At the ωB97M-V/SMD//B3LYP-D4 level, the first transition state in the aqueous cleavage of the Si-Ge bond of SiH(GeH3)(OH)-GeH3 (a cluster model of SiGe) by water (3 further explicit waters, in pure water, direct path with no adduct; at this point: Si-O forms, Si-Ge breaks and H transfer) shows a Wiberg bond order between the central Si and the leaving Ge of 0.29, a central Si atomic charge (IAO) of 1.15 e, a partial charge on the leaving germanium from intrinsic atomic orbital analysis of -0.31 e and a Wiberg index of the developing Si···O bond of 0.62.
According to ωB97M-V/SMD//B3LYP-D4, the second transition state in the aqueous oxidation of the Si-Ge bond of SiH2(OH)-Ge(GeH3)3 (a cluster model of SiGe) by HO2⁻ (3 further explicit waters, etchant at 1 mol/L, multistep oxidation; at this point: Ge-O forms, Si-Ge breaks, O-O breaks and H transfer) has a Wiberg bond order between the central Si and the leaving Ge of 0.54, a central Si atomic charge (IAO) of 1.14 e and a partial charge on the leaving germanium from intrinsic atomic orbital analysis of -0.20 e.
At the ωB97M-V/SMD//B3LYP-D4 level, the second transition state for Si–Ge bond cleavage by aqueous F⁻ in the SiGe cluster model SiH(GeH3)(OH)-GeH3 (3 further explicit waters, etchant at 1 mol/L, associative path; at this point: Si-Ge breaks) shows a Wiberg bond order between the central Si and the leaving Ge of 0.31, a central Si atomic charge (IAO) of 1.20 e and a partial charge on the leaving germanium from intrinsic atomic orbital analysis of -0.27 e.
According to ωB97M-V/SMD//B3LYP-D4, the second TS of hydrolytic Si–Ge bond scission by H2O in aqueous Si(OH)3-GeH3 (a molecular model of SiGe) (3 further explicit waters, in pure water, associative path; at this point: Si-Ge breaks and H transfer) has a Wiberg bond order between the central Si and the leaving Ge of 0.37, a central Si atomic charge (IAO) of 1.80 e and a partial charge on the leaving germanium from intrinsic atomic orbital analysis of -0.28 e.
According to ωB97M-V/SMD//B3LYP-D4, the first transition state in the aqueous oxidation of the Si-Ge bond of SiHF2-GeH3 (a cluster model of SiGe) by H2O2 (3 further explicit waters, etchant at 1 mol/L, multistep oxidation; at this point: Si-O forms and H transfer) has a Wiberg bond order between the central Si and the leaving Ge of 0.90, a central Si atomic charge (IAO) of 1.33 e, a partial charge on the leaving germanium from intrinsic atomic orbital analysis of 0.14 e and a Wiberg index of the developing Si···O bond of 0.36.
According to ωB97M-V/SMD//B3LYP-D4, the second transition state in the aqueous cleavage of the Si-Ge bond of Si(OSiH3)3-GeH3 (a cluster model of SiGe under its native oxide) by HF2⁻ (3 further explicit waters, etchant at 1 mol/L, associative path; at this point: Si-Ge breaks) has a Wiberg bond order between the central Si and the leaving Ge of 0.47, a central Si atomic charge (IAO) of 1.79 e and a partial charge on the leaving germanium from intrinsic atomic orbital analysis of -0.18 e.
At the ωB97M-V/SMD//B3LYP-D4 level, the first transition state in the aqueous oxidation of the Si-Ge bond of SiH2(OH)-GeH3 (a cluster model of SiGe) by peracetic acid (3 further explicit waters, etchant at 1 mol/L, multistep oxidation; at this point: Si-O forms and 2 H transfers) shows a Wiberg bond order between the central Si and the leaving Ge of 0.92, a central Si atomic charge (IAO) of 0.90 e, a partial charge on the leaving germanium from intrinsic atomic orbital analysis of 0.12 e and a Wiberg index of the developing Si···O bond of 0.37.
At the ωB97M-V/SMD//B3LYP-D4 level, the first transition state in the aqueous oxidation of the Si-Ge bond of SiH2(GeH3)-GeH3 (a cluster model of SiGe) by H2O2 with F⁻ (3 further explicit waters, etchant at 1 mol/L, its parts already together, multistep oxidation; at this point: Si-O forms and H transfer) shows a Wiberg bond order between the central Si and the leaving Ge of 0.84, a central Si atomic charge (IAO) of 0.46 e, a partial charge on the leaving germanium from intrinsic atomic orbital analysis of 0.08 e and a Wiberg index of the developing Si···O bond of 0.23.
According to ωB97M-V/SMD//B3LYP-D4, the third transition state in the aqueous oxidation of the Si-Ge bond of SiH2(OH)-Ge(SiH3)3 (a cluster model of SiGe) by H2O2 (3 further explicit waters, etchant at 1 mol/L, multistep oxidation; at this point: Ge-O forms, Si-Ge breaks, O-O breaks and 2 H transfers) has a Wiberg bond order between the central Si and the leaving Ge of 0.60, a central Si atomic charge (IAO) of 1.07 e and a partial charge on the leaving germanium from intrinsic atomic orbital analysis of -0.31 e.
According to ωB97M-V/SMD//B3LYP-D4, the first intermediate species in the splitting of the Si–Ge linkage of SiH2(OH)–Ge(SiH3)3 (a molecular cluster model of SiGe) by HF attack in water (3 further explicit waters, etchant at 1 mol/L, associative path; at this point: adduct) has a Wiberg bond order between the central Si and the leaving Ge of 0.65, a central Si atomic charge (IAO) of 1.16 e, a partial charge on the leaving germanium from intrinsic atomic orbital analysis of -0.43 e and a WBI of the newly formed Si–F bond of 0.42.
At the ωB97M-V/SMD//B3LYP-D4 level, the first intermediate in the aqueous cleavage of the Si-Ge bond of Si(GeH3)(OH)2-GeH3 (a cluster model of SiGe) by HO2⁻ (keeping its O-O bond) (3 further explicit waters, etchant at 1 mol/L, associative path; at this point: adduct) shows a Wiberg bond order between the central Si and the leaving Ge of 0.71, a central Si atomic charge (IAO) of 1.30 e and a partial charge on the leaving germanium from intrinsic atomic orbital analysis of 0.00 e.
According to ωB97M-V/SMD//B3LYP-D4, the first transition state in the aqueous oxidation of the Si-Ge bond of Si(GeH3)(OH)2-GeH3 (a cluster model of SiGe) by H2O2 with F⁻ (3 further explicit waters, etchant at 1 mol/L, its parts already together, multistep oxidation; at this point: Si-F forms) has a Wiberg bond order between the central Si and the leaving Ge of 0.91, a central Si atomic charge (IAO) of 1.17 e, a partial charge on the leaving germanium from intrinsic atomic orbital analysis of 0.17 e and a Wiberg index of the developing Si···F bond of 0.19.
According to ωB97M-V/SMD//B3LYP-D4, the first transition state in the aqueous oxidation of the Si-Ge bond of SiH(GeH3)2-GeH3 (a cluster model of SiGe) by HO2⁻ (3 further explicit waters, etchant at 1 mol/L, multistep oxidation; at this point: Si-O forms) has a Wiberg bond order between the central Si and the leaving Ge of 0.97, a central Si atomic charge (IAO) of 0.24 e, a partial charge on the leaving germanium from intrinsic atomic orbital analysis of 0.23 e and a Wiberg index of the developing Si···O bond of 0.17.
At the ωB97M-V/SMD//B3LYP-D4 level, the second intermediate in the aqueous oxidation of the Si-Ge bond of SiH(OH)2-GeH3 (a cluster model of SiGe) by H2O2 (3 further explicit waters, etchant at 1 mol/L, multistep oxidation; at this point: adduct) shows a Wiberg bond order between the central Si and the leaving Ge of 0.89, a central Si atomic charge (IAO) of 1.24 e and a partial charge on the leaving germanium from intrinsic atomic orbital analysis of 0.15 e.
At the ωB97M-V/SMD//B3LYP-D4 level, the first intermediate in Si–Ge bond rupture by aqueous HF2⁻ attack on a Si(SiH3)2(OH)–GeH3 cluster representing SiGe (3 further explicit waters, etchant at 1 mol/L, associative path; at this point: adduct) shows a Wiberg bond order between the central Si and the leaving Ge of 0.94, a central Si atomic charge (IAO) of 0.63 e, a partial charge on the leaving germanium from intrinsic atomic orbital analysis of 0.19 e and a WBI of the newly formed Si–F bond of 0.37.
At the ωB97M-V/SMD//B3LYP-D4 level, the second transition state in the aqueous cleavage of the Si-Ge bond of SiF3-GeH3 (a cluster model of SiGe) by HF (3 further explicit waters, etchant at 1 mol/L, associative path; at this point: Si-Ge breaks) shows a Wiberg bond order between the central Si and the leaving Ge of 0.17, a central Si atomic charge (IAO) of 2.13 e and a partial charge on the leaving germanium from intrinsic atomic orbital analysis of -0.35 e.